non-crystalline InGaZnO4, Ga atom (bonded to 4 O; 3.40 Å from the defect) at interstitial H (charge -1; as a hydroxyl; nearest metals Zn at 2.3 Å, Zn at 2.5 Å, Zn at 2.6 Å, In at 2.7 Å and Ga at 3.3 Å); DFT (r2SCAN) (remark: not checked against measurements; a learned potential made the glass; it may ionize in a larger cell; metals trap two of the electrons, and in HSE06 such forms are almost never as stable as charge +1; without the cell's charged background, about 0.2 eV higher per unit of positive charge; with the core hole its sign may differ); initial-state Ga 1s core-level shift (CLS) from the mean Ga binding energy in the defect-free film: -0.18 eV; initial-state chemical shift of the Ga 1s XPS binding energy from the same atom's defect-free value: 0.13 eV